Simulation summary

## tetragonal germanium monoarsenide
r²SCAN results
resistivity times mean free path, ρλ (in the basal plane): 8.306 10⁻¹⁶ Ω m²
resistivity times mean free path, ρλ (along c): 86.35 10⁻¹⁶ Ω m²

## As1 Ba2 Ca1 Na3 P2 in Amm2
PBEsol results
volume: 26.2 Å³/atom

## As1 Cu1 S1 in P-3m1, -2.4% isotropic strain within the (10-10) plane
r²SCAN results
remark: without LO-TO splitting
top optical phonon: 386 cm-1

## Cu5 Pd1 V2 in C222
r²SCAN results
remark: not the ground state
net moment: 0.55 μB/atom

## Al5 As1 Nb3 in C2
r²SCAN+SOC results
energy of formation: -0.35 eV/atom

## rock-salt cadmium(II) selenide, -2.4% isotropic strain within the (110) plane
PET-MAD-S 1.6 (machine-learned potential) results
remark: without LO-TO splitting
top optical phonon: 135 cm-1
observed: unstrained CdSe (wurtzite, P63mc): zone-centre TO phonon = 166 cm⁻¹ (single crystal, A1)

## Ge1 Mg4 O8 Si1 in I-4
SevenNet-0 (machine-learned potential) results
shear modulus (Hill average): 40.46 GPa
Young's modulus (Hill average): 106.2 GPa
highest zone-centre vibration of the computed cell: 875.3 cm⁻¹
energy of mixing from Mg2SiO4 and Mg2GeO4 in the I-42d structure: 3.739 meV/atom
Poisson's ratio (Hill average): 0.313

## calcia, (111)-plane biaxial strain: +1.6%, cell clamped out of plane
r²SCAN results
energy relative to the unstrained cell: 6.070 meV/atom
mean in-plane stress, positive in tension: 4.276 GPa

## Al2 Ge2 O7 in C2/m
PBEsol results
remark: without LO-TO splitting
top optical phonon: 1101 cm-1

## Mg3BN3 in P4/mmm
PBEsol results
remark: without LO-TO splitting
top optical phonon: 1741 cm-1

## lead niobate in C2/m
AM05 results
energy of formation: -2.41 eV/atom

## As1 Nb2 P1 in Pmc21
PET-OMAD-S (machine-learned potential) results
lowest optical phonon at the zone centre (negative if imaginary): 112.1 cm⁻¹

## lanthanum silver oxysulfide in Cmme
WC results
energy of formation: -2.09 eV/atom

## Mo2 P1 Sn1 in Pmn21
LDA results
remark: doubtful: it includes the strain energy of another functional's geometry
energy of formation: -0.20 eV/atom

## Ni1 Y1 Zn4 in P-6m2
HSE12s results
density of states within about 0.2 eV of the Fermi level: 0.388 states/eV per atom

## Cr1 Hf1 N3 Zr1 in C2
r²SCAN results
net moment: 0.43 μB/atom